Calculated properties

* NiSi2–Si junction (A orientation, doping density 2.5 × 10²⁰ cm⁻³, B fraction 1/3 in plane 1): PBE electron barrier 0.646 eV, work of separation 2.34 J/m², Fermi level's depth in the slab's own bands 0.071 eV, log10 of the p-type contact resistivity -9.16 Ω cm²
* Y3Si5/Si (1/3 Sn in plane 1, doping 2 × 10²⁰ cm⁻³): PBE electron barrier 0.0571 eV, work of separation 2.62 J/m², Fermi level's depth in the slab's own bands 0.00 eV, log10 of the p-type contact resistivity -8.17 Ω cm²